{"compound": "SnSiO4", "space_group": "I41md", "method": "DFT-PBEsol", "average electron effective mass [mₑ]": 0.28}
{"compound": "CuPt-ordered InGaSb2", "system": "(11-20)-oriented surface, t_film = 8.9 Å", "method": "PET-MAD-S 1.6 (machine-learned potential)", "surface energy σ [J/m2]": 0.47}
{"compound": "skippenite (Bi2Se2Te)", "space_group": "R-3m", "system": "sheet, 3 layers", "method": "HSE06@PBE", "ionization potential (IP) [eV]": 5.68}
{"compound": "HfSiC2", "space_group": "R3m", "system": "V_{Hf}^0 defect, 28-atom supercell", "method": "PW91", "remark": "doubtful: the moment doesn't fit the electron count, so bands are partly filled on this k-mesh", "net spin magnetic moment per cell [μB]": 0.871, "largest atomic spin magnetic moment [μB]": 0.097}
{"compound": "Mo6AlPt", "space_group": "Pm-3", "method": "PET-OMat-S (machine-learned potential)", "V/N [Å³/atom]": 15.5}
{"compound": "PbCd2S3", "space_group": "Imm2", "system": "(100)-oriented surface, t_film = 8.4 Å", "method": "DFT-PBEsol", "ionization potential (IP) [eV]": 5.11}
{"compound": "HfTiN", "space_group": "Cmmm", "system": "(010)-oriented surface, t_film = 11.2 Å", "method": "MACE-MPA-0 (machine-learned potential)", "surface energy σ [J/m2]": 2.34}
{"compound": "InGaAlAs3", "space_group": "P1", "system": "In_{As}^0 defect (site 3 of 6), 24-atom supercell", "method": "DFT-PBEsol", "remark": "doubtful", "net spin magnetic moment per cell [μB]": 0.102, "largest atomic spin magnetic moment [μB]": 0.014}